Computed values

Task: estimate the DFT (PBEsol) result for the (001) surface of Cu4TiS4 in I-42m (20.9 Å film).
Answer: mean distance to the nearest neighbour 2.286 Å, distance between the film's outermost nuclei 18.51 Å and shortest distance between two atoms 2.265 Å

Task: estimate the DFT (PBE) result for ordered Hf0.5Ti0.5O2(110) surface in I4_1/amd (4.8 Å film).
Answer: mean distance to the nearest neighbour 1.890 Å, distance between the film's outermost nuclei 4.420 Å and shortest distance between two atoms 1.841 Å

Q: What does DFT (PBEsol) give for zirconium orthogermanate(010) surface in Cmmm (13.4 Å film)?
A: The mean distance to the nearest neighbour is 1.929 Å, the distance between the film's outermost nuclei is 12.74 Å and the shortest distance between two atoms is 1.844 Å.

Q: What does DFT (PBEsol) give for a (111)-oriented slab of cobalt disilicide (about 9 Å thick, with V for the outermost Si)?
A: The mean distance to the nearest neighbour is 2.293 Å, the height between the outermost atoms is 7.650 Å and the distance from a replaced site to the nearest atom of the rest of the film is 2.300 Å.